First-principles data

Formula & Symmetry & System & Method & Remark & Result \\
\hline
GaMe3-adsorbed clean Ag(111) slab & - & coverage 0.87 per nm², intact & r2SCAN+rVV10 & - & net Bader charge on the adsorbate -0.13 e; work function change on adsorption -0.15 eV \\
the reaction SiBrCl2* → SiCl2* + Br* on Si-terminated ZrSi2(021) (axes c < a < b) & - & - & rev-vdW-DF2 & - & Si-Br distance in the transition state (breaking bond) 2.88 Å; magnitude of the transition state's imaginary frequency (rigid slab) 25 cm-1; net Bader charge on the adsorbate in the transition state -0.82 e; zero-point correction to the forward barrier -0.02 eV \\
dissociative electron ionization of gaseous Co(SiCl3)(CO) to CO, rearranged Co(SiCl3)⁺ and 2e⁻ & - & - & CCSD(T)//ωB97X-D3(BJ) & not checked against measurements; a ground state's spin is unsure & thermochemical threshold energy at 0 K 9.46 eV \\
the reaction Ti(CH3)Cp2* → TiCp2* + CH3* on Si/Ti-terminated C54-TiSi2(131) (axes a < b < c) & - & - & optB88-vdW//rev-vdW-DF2 & this method puts whole depositions too far uphill; an adsorbate's ring lies on the surface, and has nearly left its metal & reaction energy (each species adsorbed separately) -0.64 eV \\
amorphous oxide with a metal composition of In:Ga:Zn = 1:2:1 & - & Zn atom (neighbours O at 1.88, 1.90, 1.94 and 2.20 Å; nearest metal Ga at 2.83 Å; 3.06 Å from the defect) at interstitial H (charge +1; as a hydroxyl; nearest metals Ga at 2.4 Å, Ga at 2.8 Å, Ga at 2.8 Å, Zn at 2.8 Å and Ga at 2.9 Å) & HSE06 ΔSCF on r2SCAN geometries & not checked against measurements; a learned potential made the glass; includes a lasting rearrangement of the glass; without the cell's charged background, about 0.2 eV higher per unit of positive charge & core-level Zn 2p binding-energy shift (relative to its element's mean in the defect-free film) -0.39 eV \\
alpha-Al2O3 & R-3c, rhombohedral & Hf replacing Al neighboring a H interstitial, net spin 0 μB at charge 0 and 1 μB at charge -1 & DD-r2SCAN & such values missed their lab check & relaxation energy (charge 0, from the geometry of charge -1) 1.18 eV; Huang Rhys factor (charge 0, from the geometry of charge -1) 14; effective phonon energy (charge 0, along the 0/-1 configuration coordinate) 74 meV; relaxation energy (charge -1, from the geometry of charge 0) 1.16 eV; Huang Rhys factor (charge -1, from the geometry of charge 0) 14; effective phonon energy (charge -1, along the 0/-1 configuration coordinate) 73 meV \\
α-cristobalite SiO2(101) surface with 4.9 single silanol groups per nm² & - & band of the Si-O stretch of O bonded to Mg and Si (one mode per cell) at the reacting site after the step O-SiMe3* + MgCp2 → O-Mg(C5H5)* + Si(C5H5)Me3 (earlier: SiMe3(NMe2) binds at O-H and loses NMe2 as HNMe2), 1.6 nm² cell & rev-vdW-DF2 & such values missed their lab check in r2SCAN+rVV10; the product may have lower forms & harmonic wavenumber 1006 cm-1 \\
Ge(110) bearing one H per top Ge atom, following adsorption of 2.9 HCl per nm² & - & removal of one surface atom as GeHCl2(g), 1.36 nm² cell & r2SCAN+rVV10 & not checked against measurements; a rebuilt layer, which a real surface needn't reach; an upper bound & removal energy (at the easiest site found, with any ligands taken from the surface) 2.87 eV \\
(0001) surface of AlN with three fluorine atoms for every four outermost aluminum atoms & - & surface F atom (bonded to Al; accepting an H bond from O; 0.1 Å below the adsorbate-free surface's top heavy atom) beside intact adsorbed acetylacetone (enol), coverage 1.00 per nm² & HSE06 ΔSCF on r2SCAN+rVV10 geometries & its lab check passed, but had no case like this; the slab has an unscreened polarization field; the slab's own field lowers the top's lines by roughly 0.55 eV against the substrate's; a bond of the surface opens & core-level F 1s binding energy (from the vacuum level of the adsorbate-free surface, calibrated to one measured line) 691.43 eV \\
cubic Y2O3 & Ia-3, cubic & Sb interstitial migration, path: the lowest for long-range travel, charge -1 & DFT (PBEsol) & not checked against measurements & migration barrier 1.57 eV \\
initially bare amorphous InGaZnO4, with O replaced by 2 F at 3.4 per nm² & - & recoil ejection of GaF from the surface, kick along the outward normal to the group GaF as a whole with ligands that it shared with its neighbours, which has 2 Ga-O, 2 Ga-F and 1 F-Zn bonds to the surface and whose Ga lies 1.52 Å below the highest atom, 1.16 nm² cell at 0 K & r2SCAN meta-GGA & a learned potential made the glass; on a coarse k-mesh that may miss the band edges & calculated band gap of the slab (before the kick) 1.89 eV \\
amorphous oxide of In and Ga in the atomic ratio 1:1 & - & In atom (bonded to 5 O; 3.96 Å from the defect) at interstitial H (charge -1; as H on metal; nearest metals In at 1.8 Å, Ga at 2.9 Å, Ga at 3.0 Å, Ga at 3.2 Å and Ga at 3.3 Å) & r2SCAN meta-GGA & not checked against measurements; a learned potential made the glass; usually not the lowest form at this charge; without the cell's charged background, about 0.2 eV higher per unit of positive charge; with the core hole its sign may differ & initial-state In 1s binding-energy shift (relative to its element's mean in the defect-free film) -0.06 eV; initial-state In 1s binding-energy shift (relative to the same atom without the defect) 0.01 eV \\
amorphous oxide with a metal composition of In:Ga:Zn = 10:1:1 & - & O atom (bonded to 3 In; 3.26 Å from the defect) at an O vacancy (charge 0; the missing O was bonded to 2 In and 1 Ga; nearest metals In at 1.7 Å, Ga at 1.8 Å, In at 2.6 Å, Zn at 3.7 Å and Ga at 3.8 Å) & r2SCAN meta-GGA & such values missed their lab check; a learned potential made the glass & quadrupole coupling C_Q of ¹⁷O 5.67 MHz; field-gradient asymmetry η 0.53 \\
amorphous oxide of Ga and Zn in the atomic ratio 2:1 & - & H atom (neighbours Ga at 1.58 Å (which has 4 O), Zn at 1.90 Å (3 O); nearest O at 2.49 and 2.65 Å) at interstitial H (charge -1; as H on metal; nearest metals Ga at 1.6 Å, Zn at 1.9 Å, Ga at 3.0 Å, Ga at 3.3 Å and Ga at 3.6 Å) & r2SCAN meta-GGA & such values missed their lab check, which had only other elements; a learned potential made the glass; usually not the lowest form at this charge; includes a lasting rearrangement of the glass & quadrupole coupling C_Q of ²H 0.064 MHz; field-gradient asymmetry η 0.42 \\
Mo & Im-3m, cubic & Ga impurity on the (110) surface, unreconstructed, with the step along [1-11], on the vicinal (5 4 -1) surface with terraces 11.5 Å wide, one Ga per 8.1 Å of step, with Ga attached to the step as an adatom & DFT (PBEsol) & - & height above the unrelaxed step edge -0.17 Å; offset from the unrelaxed step edge towards the lower terrace 2.44 Å; shortest Ga-Mo distance 2.59 Å \\
bare Pt(111) & - & C atom (bonded to 3 H and Si; one of 3 alike) of intact adsorbed SiMe3Cl, coverage 0.94 per nm² & r2SCAN on r2SCAN+rVV10 geometries & at best metastable, as a reacted form is lower & Bader charge of C (ground state) -0.81 e; Bader charge of C (with the core hole, counting its charge) -1.47 e; adsorbate's gain of Bader electrons with the core hole (which overstates the charge transfer) 0.29; range of the initial-state C 1s shifts over the like atoms (highest less lowest) 0.16 eV \\